Simulation summary

thermal ALD of Mo on Mo(110) from MoI4, then NH3, then H2, doses: 10 Pa for 2 s then 100 Pa for 10 s then 100 Pa for 10 s, with 5 s purges / a mean-field microkinetic model on RPBE//rev-vdW-DF2 (worse than guessing on published processes) (remark: this model missed its lab check; unlimited, CVD-like growth from an endless supply of gas) / net Mo growth per cycle (200 °C): 0.67 atoms/nm² / net Mo growth per cycle (300 °C): 67 atoms/nm² / net Mo growth per cycle (400 °C): 1600 atoms/nm²